First-principles data

We ran DFT (PBEsol) on Ca2TeF2 in P-3m1 (-1.5% biaxial strain in the (11-20) plane) and found that its electron effective mass is 0.54 electron masses.